CuPt-ordered In2AsP [R3m]
functional: r2SCAN+rVV10 and r2SCAN
α<sub>e</sub>: 0.075
polaron binding energy for electrons: 2.7 meV
electron polaron effective mass: 0.043 m0
Fröhlich coupling constant α for holes: 0.217
hole polaron stabilization energy: 7.7 meV
hole-polaron mass m<sub>pol</sub>: 0.36 m0

Gd2SiO4Te [Pbcm], at 300 K
functional: r²SCAN
κ<sub>L</sub>,a: 2.4 W/m-K
b-axis lattice thermal conductivity: 3.3 W/m-K
c-axis phonon thermal conductivity k<sub>ph</sub>: 2.0 W/m-K

zinc-blende BeS [F-43m], at 300 K
functional: r²SCAN
phonon thermal conductivity: 150 W/m-K
isotopically pure lattice thermal conductivity: 160 W/m-K
κ<sub>ph</sub> with boundary scattering for 100 nm grains: 57 W/m-K
lattice thermal diffusivity α<sub>L</sub>: 72 mm²/s
volumetric specific heat at constant volume: 2.08 MJ/(m³ K)
heat-capacity-weighted anharmonic linewidth (% of frequency): 0.31

zircon-type GdVO<sub>4</sub>, at T = 600 K
functional: r²SCAN
median phonon MFP for thermal transport: 17 nm
median group velocity v<sub>g</sub> of the heat carriers: 3.1 km/s
median relaxation time of heat-carrying phonons: 5.0 ps

Cu<sub>2</sub>GaAlSe<sub>4</sub> [I-4], at T = 300 K
functional: r²SCAN
median phonon MFP for thermal transport: 240 nm
median group velocity v<sub>g</sub> of the heat carriers: 2.5 km/s
median relaxation time of heat-carrying phonons: 71 ps

TlVO<sub>2</sub>(SO<sub>4</sub>)·3H<sub>2</sub>O [P2<sub>1</sub>]
functional: r²SCAN
vibrational free energy at 50 K: 157 meV per atom
vibrational free energy at 100 K: 155 meV per atom
vibrational free energy at 200 K: 146 meV per atom
vibrational free energy at 298 K: 131 meV per atom
vibrational free energy at 600 K: 58 meV per atom
vibrational free energy at 1000 K: -83 meV per atom

δ-LiAlO<sub>2</sub>
functional: r²SCAN
frequency ω of the strongest infrared-active mode: 416 cm⁻¹
infrared intensity I<sub>IR</sub> of the strongest IR-active phonon: 1511 km/mol
sum of infrared (IR) band intensities: 2869 km/mol
highest infrared-active longitudinal optical mode frequency: 860 cm⁻¹

TaPtS<sub>5</sub> [Cmcm]
functional: HSE06+SOC
intrinsic c-axis conductivity normalised by the relaxation time τ at 300 K: 87 ×10¹⁸ per Ω m s
intrinsic c-axis conductivity normalised by the relaxation time τ at 600 K: 94 ×10¹⁸ per Ω m s
intrinsic c-axis conductivity normalised by the relaxation time τ at 900 K: 98 ×10¹⁸ per Ω m s